Formula & Space group & Case & Theory & Distance from the H atom to its nearest neighbour, Zn (charge +1) [Å] & Displacement of the H atom from the lattice site (charge +1) [Å] & Distance from the H atom to its nearest neighbour, Zn (charge -1) [Å] & Displacement of the H atom from the lattice site (charge -1) [Å] & Distance from the H atom to its nearest neighbour, Zn (charge -2) [Å] & Displacement of the H atom from the lattice site (charge -2) [Å] \\
\hline
ZnTe & F-43m & H on Te's site & HSE & 1.80 & 0.97 & 1.67 & 1.40 & 1.63 & 1.54 \\